Computed values

Formula & Case & Functional & Remark & O 1s BE (vs. E$_{vac}$ of the adsorbate-free surface, one-point calibration to experiment) [eV] & XPS chemical shift of O 1s from the substrate component [eV] \\
\hline
OH-terminated α-cristobalite SiO$_{2}$(101) bearing 4.9 single Si–OH groups per square nanometer & O atom (in C12H15HfO; bonded to H and Hf; accepting 2 H bonds from O) of the adsorbed product of the step O-Hf(MeCp)2(OMe)* + H2O + H2O → O-Hf(MeCp)2(OH)* + MeOH + H2O (earlier: Hf(MeCp)2Me(OMe) binds at O-H and loses Me as CH4), coverage 0.61 per nm² & PBEsol ΔSCF on r2SCAN+rVV10 geometries & its lab check passed, but had no case like this; the product may have lower forms & 537.53 & -0.41 \\